r²SCAN+rVV10 gives Ruddlesden-Popper Sr3Ti2O7 ((001) film at -1% biaxial strain, space group I4/mmm, the ideal Ruddlesden-Popper cell's axes a ≤ b) (remark: not checked against measurements) an a of 3.852 Å, a cell parameter along the b axis of 3.852 Å, a c-axis length of 20.430 Å, a V/f.u. of 151.54 Å³ and a mean interoctahedral B–X–B bond angle of 178.6 °.
HSE gives extra H atom at an interstitial site near the amorphous HfO2/amorphous InGaZn4O7 interface (distance to interface 1 = 5.8 Å, in a-InGaZn4O7, CN(O) = 1 at q = +1, CN(In) = 1 at q = -1) (remark: one site in one model) a M_tot (spin) for charge state -1 of 0.00 μ_B, a shortest bond distance from the H atom, to a neighbouring In, charge state -1 of 1.756 Å and an IAO charge of the H atom, charge state -1 of -0.22 e.
PBE0-D3(BJ)//ωB97X-D3(BJ) predicts that the gas-phase dissociative ionization e⁻ + MoO2(NMe2) → MoO2⁺ + NMe2 + 2 e⁻ (remark: not checked against measurements) has a 0 K thermochemical limit for the reaction of 12.48 eV.
ωB97M-V//ωB97X-D3(BJ) predicts that the gas-phase conversion of RhCl(CO)2 to Rh(OOH)(CO)2 via protonolysis by H2O2 with release of HCl has an Eckart tunnelling factor κ at 100 °C for the highest TS of 1, an Eckart tunnelling factor κ at 200 °C for the highest TS of 1, an Eckart tunnelling factor κ at 300 °C for the highest TS of 1 and an Eckart tunnelling factor κ at 400 °C for the highest TS of 1.
binary-encounter-Bethe (BEB) theory on Hartree-Fock orbitals with an ωB97M-V threshold gives gaseous TaCl5(NMe3) (name: pentachloro(trimethylamine)tantalum) (remark: not checked against measurements; Hartree-Fock's electronic state may differ from DFT's) an electron-impact total ionization cross section (TICS) at 100 eV of 27.6 Å², an electron-impact total ionization cross section (TICS) at 200 eV of 21.8 Å², an electron-impact total ionization cross section (TICS) at 500 eV of 12.7 Å² and an electron-impact total ionization cross section (TICS) at 1000 eV of 7.69 Å².
PBEsol on rescaled r²SCAN geometries predicts that the V_Cu–P complex in copper dialuminide [I4/mcm] (remark: not checked against measurements) has a common logarithm of the vacancy content per matrix atom that puts half of the P in P–vacancy complexes at 100 °C of -20.7, a common logarithm of the vacancy content per matrix atom that puts half of the P in P–vacancy complexes at 400 °C of -11.6 and a common logarithm of the vacancy content per matrix atom that puts half of the P in P–vacancy complexes at 800 °C of -7.4.
r²SCAN predicts that R3m-phase InGaZnO4 doped on the Ga site at Ge/(Ge + Ga) = 25 at.% (3.1×10²¹ Ge atoms/cm³) (Ga and Zn ordered into separate layers, periodic impurities in the neutral charge state, lattice vectors from r2SCAN before doping, SOC off) (remark: not checked against measurements) has an EF − EC (undoped host with the same number of electrons in jellium) of 1.997 eV.
r²SCAN+rVV10 gives a C atom (in CO; bonded to O, and to 3 Mo of the surface) of the adsorbed product of the step Mo(CO)6 → Mo(CO)5* + CO* on bare Mo(110) (coverage 0.89 per nm²) (remark: the product may have lower forms) a bond length d(C-O) of 1.27 Å, a smallest r(C–Mo) to a substrate atom of 1.97 Å, a longest C–Mo bond length to the surface of 2.34 Å and a z coordinate relative to the highest non-hydrogen atom of the slab without adsorbate of 1.4 Å.
ωB97M-V//ωB97X-D3(BJ) gives gaseous SiPhF2 (name: difluoro(phenyl)silicon) a Si 3p component of the MO hosting the attached electron after geometry relaxation of the anion of 42 %, a Si 3s component of the MO hosting the attached electron after geometry relaxation of the anion of 28 %, a F 2p component of the MO hosting the attached electron after geometry relaxation of the anion of 10 %, a C 2p component of the MO hosting the attached electron after geometry relaxation of the anion of 10 %, a proportion of the added electron's orbital lying outside the occupied shells of the free atoms at the optimized anion geometry of 5 % and a r_rms of the extra electron's orbital in the relaxed anion of 1.8 Å.
LAK on r²SCAN geometries predicts that an O atom (bonded to 1 In and 2 Ga; 2.72 Å from the defect) at an O vacancy holding one H (charge -1; as H on metal; the missing O was bonded to 2 In and 1 Ga; nearest metals Ga at 2.0 Å, In at 2.6 Å, In at 2.9 Å, Ga at 2.9 Å and Zn at 3.3 Å) in low-density non-crystalline InGaZnO4 (mass density 5.53 g/cm³) (remark: such values missed their lab check; a learned potential made the glass; metals trap two of the electrons, and in HSE06 such forms are almost never as stable as charge +1) has a C_Q(¹⁷O) of 4.83 MHz.
HSE06 (relaxed in HSE06) predicts that vacant O site in amorphous In–Ga–Zn oxide (In:Ga:Zn = 1:1:4) (remark: a learned potential made the glass; not checked against measurements) has a standard deviation over samples of the long-range migration barrier from the deepest site, charge +2 of 0.14 eV.
harmonic transition-state theory on rev-vdW-DF2 predicts that CH3CH(CH2)NC(CH3)NCH(CH3)CH3(a) → CH3CH(CH)NC(CH3)NCH(CH3)CH3(a) + H(a) on CoAl(110)-Al/Co (remark: this method missed its lab check on barriers; the program warned about an electronic state) has a log10 k_fwd (s⁻¹) at 200 °C of 10.3, a log10 k_fwd (s⁻¹) at 300 °C of 10.9, a log10 k_fwd (s⁻¹) at 400 °C of 11.3 and a log10 of the reverse reaction rate per site in s⁻¹ at unit coverages and 300 °C of 7.9.
rev-vdW-DF2//r²SCAN+rVV10 predicts that the reaction Co* + HCOOH(g) → Co(HCOO)* + H* (on O) at a top Co atom (originally bonded to 5 O) on bare CoO(100) surface (cell area 1.42 nm²) (remark: not checked against measurements; its electronic state is in doubt) has a reaction energy of ligand uptake of -1.39 eV.
B2GP-PLYP-D3(BJ)//ωB97X-D3(BJ) predicts that the gas-phase dissociative ionization e⁻ + GaMe(NH2) → Ga(NH2)⁺ + CH3 + 2 e⁻ (remark: not checked against measurements) has a 0 K thermochemical limit for the reaction of 9.59 eV.
B3LYP-D4/C-PCM with 12 explicit outer waters gives [Cu(C2H3N3)(H2O)5]²⁺(aq) (octahedral, doublet, ligand bound by 1 ring N, protonated at ring N; ligand, in any protonation state: 1,2,4-triazole) a mean Cu–N_ring bond distance of 1.987 Å, a mean Cu–O(water) bond distance of 2.197 Å, a number of hydrogen bonds accepted from the solute by outer-shell water molecules of 10 and a number of H-bonds accepted from outer-shell waters of 4.
ωB97M-V//ωB97X-D3(BJ) predicts that the dissociation of gas-phase SiFCl2I⁺ into SiFClI⁺ and Cl (remark: not checked against measurements) has a dissociation energy D_0 of 2.63 eV.
PBE0-D3(BJ)//ωB97X-D3(BJ) predicts that the reactant complex of the gas-phase reaction HfCl4 + Si(OCH3)(OSiH3)3 → Hf(CH3O)Cl3 + SiCl(OSiH3)3 (singlet; second reactant: a molecular model of a methoxy group; surface modeled: silica) (remark: not checked against measurements) has an enthalpy minus the summed enthalpies of the isolated reactants, all at 298 K of -89.6 kJ mol⁻¹.
r²SCAN+rVV10 predicts that the reaction NH3(g) → NH2* + H* (dissociative adsorption; NH2 goes to the Si atom and H to the C atom) at two bonded surface atoms (bare Si and bare C) on otherwise hydrogen-covered 4H-SiC(11-20) (surface supercell of 1.07 nm²) has a Bader charge of the reacting C atom at the transition state of -2.71 e, a Bader charge of the reacting Si atom at the transition state of 2.96 e, a Bader charge of the reacting N atom at the transition state of -1.41 e and a Bader charge of the reacting H atom at the transition state of 0.42 e.
RPBE ΔSCF on r²SCAN+rVV10 geometries gives a C atom (in CH3O; bonded to 3 H and O) of reacted HCHO (turned into CH3O (with H from the slab, on Ru)) on 1 ML H(fcc)/Ru(0001) (at a coverage of 0.99/nm²) (remark: not checked against measurements; other products may be lower) a vacuum-referenced C 1s BE shift (adsorbate-free substrate's work function added) from the gas-phase HCHO value for C with bonds to 2 H and O of -3.65 eV.
RPBE//r²SCAN+rVV10 gives the etch step (*Si)GeCl3 + *Si-Cl → *Si-*Si + GeCl4(g), where the two that stay were already bonded before the step (GeCl4 leaving, with a neighbour's Cl; once the site has reacted with 2 Cl2; Ge in place of the reacting Si atom) on Si(100)-(2×1), with one Cl on each dimer atom (1.18 nm² cell) (remark: r2SCAN+rVV10 missed its lab check on desorption; a better way to the gas may need less; includes the strain of a crowded layer) a desorption energy of the gaseous reaction product of -0.23 eV.
binary-encounter-Bethe (BEB) theory on Hartree-Fock orbitals with an ωB97M-V threshold predicts that gaseous MoO2(acac) (name: (acetylacetonato)dioxomolybdenum) (remark: not checked against measurements; Hartree-Fock's electronic state may differ from DFT's) has a rate coefficient for ionization by electron impact (Maxwell–Boltzmann distribution, k_BT_e = 2 eV) of 3.3e-16 m³/s, a rate coefficient for ionization by electron impact (Maxwell–Boltzmann distribution, k_BT_e = 3 eV) of 2.6e-15 m³/s, a rate coefficient for ionization by electron impact (Maxwell–Boltzmann distribution, k_BT_e = 5 eV) of 1.8e-14 m³/s and a rate coefficient for ionization by electron impact (Maxwell–Boltzmann distribution, k_BT_e = 10 eV) of 1.1e-13 m³/s.
HSE06 on r²SCAN+rVV10 geometries predicts that Sc-doped wurtzite ZnO with Sc on 4.17% of cation sites and charge-compensating vacancies on 2.08% of cation sites (no applied stress, one quasirandom Zn45Sc2O48 supercell, lowest-energy route found for polarity inversion of 48 f.u., path unconstrained) has a calculated energy band gap (at the transition state) of 2.64 eV.
HSE06 + transition-state theory with r²SCAN prefactors predicts that single hydrogen atom at an oxygen vacancy site in amorphous In-Ga-Zn oxide, cation ratio In:Ga:Zn = 10:1:1 (averaged over sites) (remark: a learned potential made the glass; not checked against measurements; in r2SCAN it would probably ionise first at some sites) has a log10(rate/s⁻¹) at T = 100 °C, metal-bound H hopping to another metal by the lowest-barrier path, charge +1 of -8.5, a log10(rate/s⁻¹) at T = 250 °C, metal-bound H hopping to another metal by the lowest-barrier path, charge +1 of -2.2 and a log10(rate/s⁻¹) at T = 400 °C, metal-bound H hopping to another metal by the lowest-barrier path, charge +1 of 1.2.
GGA-PBEsol predicts that polar orthorhombic (Pca21) ZrO2 with Sc on 6.25% of the cation sites and compensating vacancies on 1.56% of the O sites ((111) film at -1% biaxial strain, one quasi-random Zr30Sc2O63 cell, uniform polarization reversal with the polar and spacer layers swapping roles) (remark: not checked against measurements) has a ferroelectric switching barrier of 37.8 meV per formula unit, a total energy change on polarization reversal with the dopant configuration frozen of 16.4 meV per formula unit and a half of the polarisation reversal 2P_s along the c-axis of 52.5 μC cm⁻².
GGA-PBEsol predicts that polar orthorhombic (Pca21) Hf0.5Zr0.5O2 with Mg on 3.12% of the cation sites and compensating vacancies on 1.56% of the O sites ((001) film at -3% biaxial strain, one quasi-random Zr16Hf15MgO63 cell, uniform polarization reversal through the tetragonal structure) (remark: not checked against measurements) has a ferroelectric switching barrier of 48.4 meV per formula unit, a total energy change on polarization reversal with the dopant configuration frozen of 13.1 meV per formula unit and a half of the polarisation reversal 2P_s along the c-axis of 58.8 μC cm⁻².
LAK on r²SCAN geometries gives an O atom (bonded to 3 In and 1 Zn; 3.51 Å from the defect) at interstitial H (charge +1; as a hydroxyl; nearest metals In at 2.4 Å, In at 2.5 Å, In at 2.6 Å, Ga at 3.1 Å and In at 3.1 Å) in amorphous In-Ga-Zn-O (In:Ga:Zn = 3:1:1) (remark: such values missed their lab check; a learned potential made the glass) a C_Q(¹⁷O) of 3.34 MHz.
LDA on r²SCAN+rVV10 geometries predicts that an m-HfO2 (110) slab in vacuum (P21/c, 8 cation layers) (O → 2 Cl substitution, 1 per 38 Å² on each side) (remark: not checked against measurements) has a surface energy γ (mean of both faces, relative to the crystal and free HCl and H2O at 0 K) of 0.76 J/m^2, an excess energy over the bulk monoclinic (P21/c) polymorph and free HCl and H2O molecules at 0 K of 223.9 meV per cation, a surface reaction energy for HCl on the bare film, per O swapped for 2 Cl with H2O eliminated (negative if downhill) of -2.272 eV and an absolute vacuum-level difference between the two surfaces of 0.00 eV.
r²SCAN gives copper at the coincidence-lattice interface of iridium (111) with the titanium-terminated (111) face of TiN (1 solute per 1.02 nm², 16:13 surface unit cell match, twist angle 13.9°, TiN strain 0.8% and 0.8%) (remark: not checked against measurements; an idealized interface, with no sites tried inside the TiN; the conductor would break within itself first) an E_seg,FS (solute, bulk Ir substitutional site to Ir fracture surface, negative if bound) of -0.45 eV.
B2GP-PLYP-D3(BJ)//ωB97X-D3(BJ) gives the gas-phase dissociation SeMeCl → SeMe + Cl (remark: not checked against measurements) a bond cleavage energy at 0 K of 2.54 eV.
transition-state theory on r²SCAN+rVV10 predicts that the reaction Ge (second layer) + Si (top layer) → Ge (top layer) + Si (second layer) (direct exchange between the top two layers; the two bonded atoms swap places directly, with no adatom or vacancy to help) on hydrogen-passivated silicon (001) 2×1 surface at +1.5% strain parallel to the surface (surface supercell of 2.44 nm²) (remark: not checked against measurements; a bare dimer is flat rather than buckled in some state; on this stretched face a flat dimer may be lower) has a log10(k/s⁻¹) at 400 °C of -12.6, a log10(k/s⁻¹) at 600 °C of -6.4, a log10(k/s⁻¹) at 800 °C of -2.4 and a log10(k/s⁻¹) at 1000 °C of 0.2.
harmonic transition-state theory on optB88-vdW//rev-vdW-DF2 predicts that the reaction NiCl2* + SiCl3* → NiCl* + SiCl4* on Ni-terminated δ-Ni2Si(100) (axes b < a < c) (remark: the same calculation in rev-vdW-DF2 missed its lab check on barriers; further bonds break past the saddle) has a log10(kf/s⁻¹) at 200 °C, per site at unit coverages of 1.9, a log10(kf/s⁻¹) at 300 °C, per site at unit coverages of 3.8, a log10(kf/s⁻¹) at 400 °C, per site at unit coverages of 5.1 and a log10 of the reverse reaction rate per site in s⁻¹ at unit coverages and 300 °C of 12.7.
HSE predicts that F on O's site in amorphous In-Ga oxide (In:Ga = 1:5) (at an O site originally bonded to Ga at 1.84 Å, Ga at 1.84 Å, Ga at 1.92 Å, Fermi level at the conduction band minimum, against ½F2 and ½O2) (remark: a learned potential made the glass; not checked against measurements; one site in one model) has a charged-state formation energy (q = +1) of 0.74 eV and a charged-state formation energy (q = -1) of 1.13 eV.